First-principles data

According to PBE+U, Mn3FeCr2O8 [R-3m] has a lattice constant a of 6.135 Å and a lattice constant c of 14.90 Å.